Calculated properties

Calculations on trigonal InGeGaTe3 (P3m1) with MACE-MPA-0 (machine-learned potential) yield a lowest optical phonon at the zone centre (negative if imaginary) of 36.69 cm⁻¹. Calculations on rhombohedral SnZnRh4Sc2 (R-3m) with PET-OMat-S (machine-learned potential) yield a lowest optical phonon at the zone centre (negative if imaginary) of 107.4 cm⁻¹. With DFT (PBEsol), we obtain for hexagonal Zn3RhCa2 (P63/mmc) a lowest optical phonon at the zone centre (negative if imaginary) of 89.35 cm⁻¹. With DFT (PBEsol), we obtain for tetragonal Al2AgTi (P4mm) a lowest optical phonon at the zone centre (negative if imaginary) of 117.9 cm⁻¹. Calculations on tetragonal FeRu2V5 (I4/mmm) with DFT (PBEsol) yield a lowest optical phonon at the zone centre (negative if imaginary) of 177.0 cm⁻¹. With SevenNet-l3i5 (machine-learned potential), we obtain for rhombohedral Zn2Pt3 (R-3m) a lowest optical phonon at the zone centre (negative if imaginary) of 44.31 cm⁻¹. Calculations on tetragonal IrCs2Cl4Br2 (I4/mmm) with DFT (PBEsol) yield a lowest optical phonon at the zone centre (negative if imaginary) of 43.44 cm⁻¹. Calculations on tetragonal MnTa2 (I4/mmm) with MACE-MPA-0 (machine-learned potential) yield a lowest optical phonon at the zone centre (negative if imaginary) of 141.8 cm⁻¹.